PBE predicts that GeSn2N4 (P21/m) has a mean bond length between the Sn site and its 4 nearest neighbours of 2.046 Å.
PBEsol predicts that SiSn (Cm) has a mean bond length between the Sn site and its 4 nearest neighbours of 2.679 Å.